First-principles data

At the r2SCAN level, UCoSbH2 [P63/mmc] shows a calculated E$_{g}$ (with SOC) of 0.00 eV.
According to r2SCAN, intermetallic Ca$_{2}$IrZn$_{2}$ [Immm, orthorhombic] has a calculated E$_{g}$ (with SOC) of 0.00 eV.
According to HSE06, Ba$_{2}$AgSb (barium silver antimonide) [Amm2, orthorhombic] has a calculated E$_{g}$ (with SOC) of 0.00 eV.
According to r2SCAN, Al2 Au4 Cu1 Mg1 [R-3m, No. 166] has a calculated E$_{g}$ (with SOC) of 0.00 eV.
At the r2SCAN level, intermetallic Mg$_{2}$Pd$_{2}$Au [Cmc2$_{1}$, orthorhombic] shows a calculated E$_{g}$ (with SOC) of 0.00 eV.
According to r2SCAN, Hf$_{3}$BSe$_{3}$ [P2$_{1}$/m, monoclinic] has a calculated E$_{g}$ (with SOC) of 0.00 eV.
According to HSE06, CaZnSb2 [Pnma] has a calculated E$_{g}$ (with SOC) of 0.00 eV.
According to r2SCAN, DyAu2In [Fm-3m] (remark: 4f levels left out) has a calculated E$_{g}$ (with SOC) of 0.00 eV.
At the HSE06 level, SnGeSe$_{3}$ [P$\bar{3}$1m, trigonal] shows a calculated E$_{g}$ (with SOC) of 0.00 eV.
At the r2SCAN level, VPtGe (vanadium platinum germanide) [P2$_{1}$/m, monoclinic] shows a calculated E$_{g}$ (with SOC) of 0.00 eV.
According to r2SCAN, Ba3Ir4Sn4 [I-43m] has a calculated E$_{g}$ (with SOC) of 0.00 eV.
According to r2SCAN, La2ScIr4Si3 [P-4m2] has a calculated E$_{g}$ (with SOC) of 0.00 eV.